Q: What does DFT-PBEsol give for a neutral Se-on-S antisite defect (Se_S) in a sheet of Hf3SSe2Te3 (36-atom cell)?
A: The work function is 4.8 eV.

Q: What does DFT-PBEsol give for a slab cut parallel to the (111) plane of DyAl3 (about 7 Å thick, with Sc for the outermost Dy)?
A: The work function is 4.2 eV.

Task: estimate the DFT-HSE06 result for the (100) surface of Rh4Ni5 [I4/mmm] (11.6 Å film).
Answer: work function 4.1 eV

Task: estimate the HSE06+D3(BJ) result for a sheet of Nb3WSe8 [Cm] (2 layers).
Answer: work function 5.7 eV

Q: What does DFT (LDA) give for the (100) surface of TiV5 [Cmmm] (10.8 Å film)?
A: The work function is 4.9 eV.

Task: estimate the DFT-r2SCAN result for a (10-10) film of ZrNi2Si (about 10 Å thick (on the ordered crystal's own axes), with Pd for the outermost Ni).
Answer: work function 3.7 eV

Q: What does DFT-r2SCAN give for a Mg2Ag3In(10-10) slab [P-3m1, #164] (12.2 Å film)?
A: The work function is 3.7 eV.

Q: What does DFT (LDA) give for a MgTaIrZn(110) slab [F-43m, #216] (8.9 Å film)?
A: The work function is 4.6 eV.

Q: What does PBEsol+SOC give for a MnRh2Ga(110) slab [Fm-3m, #225] (4.2 Å film)?
A: The work function is 4.7 eV.

Task: estimate the DFT-HSE06 result for a ZrTiSb2(100) slab [P2_1, #4] (11.0 Å film).
Answer: work function 4.1 eV

Q: What does DFT-HSE06 give for a neutral Sc vacancy (V_Sc) in a sheet of Sc2CF2 (35-atom cell) (remark: doubtful)?
A: The work function is 5.8 eV.

Q: What does WC give for the (111) surface of Pd6Zn2B [Fm-3m] (4.6 Å film) (remark: doubtful)?
A: The work function is 4.9 eV.

Task: estimate the optPBE-vdW result for a sheet of CoPtSe4 [P2/m] (3 layers).
Answer: work function 5.7 eV

Task: estimate the DFT-PBEsol result for a DyCuOSe(100) slab [P4/nmm, #129] (3.8 Å film) (remark: not the ground state).
Answer: work function 4.6 eV

Q: What does r²SCAN+SOC give for the (110) surface of Hf2Ti3CN4 [I4mm] (6.5 Å film)?
A: The work function is 2.6 eV.

Q: What does DFT (LDA) give for a Sr2CoPtO6(100) slab [I4/m, #87] (5.2 Å film)?
A: The work function is 5.3 eV.

Q: What does DFT-PBEsol give for a RuIr5(110) slab [P4/mmm, #123] (3.8 Å film)?
A: The work function is 5.7 eV.

Q: What does DFT-HSE06 give for a Nb2Cu(101) slab [I4/mcm, #140] (7.6 Å film)?
A: The work function is 4.0 eV.

Q: What does DFT-r2SCAN give for the (0001) surface of NiSn3 [P63/m] (7.9 Å film)?
A: The work function is 4.2 eV.

Task: estimate the optB88-vdW result for a SrIrCoSi2(100) slab [I-4m2, #119] (6.0 Å film).
Answer: work function 3.5 eV

Q: What does DFT-HSE06 give for a slab cut parallel to the (110) plane of TiMoC (about 8 Å thick, with Zr for the outermost Ti) (remark: doubtful)?
A: The work function is 2.9 eV.

Q: What does DFT-PBEsol give for a MgTiAuAg(110) slab [F-43m, #216] (6.8 Å film)?
A: The work function is 4.1 eV.

Q: What does DFT-PBEsol give for a TiNb2Mo3(010) slab [Cmm2, #35] (9.0 Å film)?
A: The work function is 4.6 eV.

Q: What does DFT-HSE06 give for an Au13Cu2(110) slab [P-1, #2] (7.9 Å film)?
A: The work function is 4.9 eV.

Task: estimate the r²SCAN+SOC result for a TiAu2Zn2(001) slab [Cmcm, #63] (8.6 Å film).
Answer: work function 4.5 eV

Q: What does HISS give for a CoNi2Te2(010) slab [Ibam, #72] (10.4 Å film)?
A: The work function is 4.8 eV.

Q: What does r²SCAN+SOC give for a MgScPd4Sn2(11-20) slab [R-3m, #166] (11.4 Å film)?
A: The work function is 4.2 eV.

Task: estimate the DFT-PBEsol result for a double perovskite Sr2CoOsO6(100) slab [I4/m, #87] (5.5 Å film) (remark: doubtful).
Answer: work function 4.0 eV

Task: estimate the SG4 result for a CdHgS2(10-10) slab [R-3m, #166] (4.7 Å film) (remark: doubtful).
Answer: work function 5.0 eV

Q: What does DFT-r2SCAN give for the (100) surface of BaMoFeP2 [I-4m2] (3.9 Å film)?
A: The work function is 4.1 eV.

Q: What does r²SCAN+rVV10 give for the (10-10) surface of YPtNi [P-62m] (5.9 Å film)?
A: The work function is 3.5 eV.

Q: What does DFT-r2SCAN give for a MnPt3Cu(001) slab [Cmcm, #63] (7.7 Å film) (remark: not the ground state)?
A: The work function is 5.0 eV.